First-principles data

DFT-r2SCAN gives Pt incorporated on the C sublattice (Pt_{C}) in Si2CN4 (silicon carbodiimide nitride) in No. 41 (remark: the spin is unsure) a local magnetic moment on the Pt atom in charge state -1, within its PAW sphere of 0.41 μ_B, a local magnetic moment on the Pt atom in charge state -2, within its PAW sphere of 0.92 μ_B and a local magnetic moment on the Pt atom in charge state -3, within its PAW sphere of 0.62 μ_B.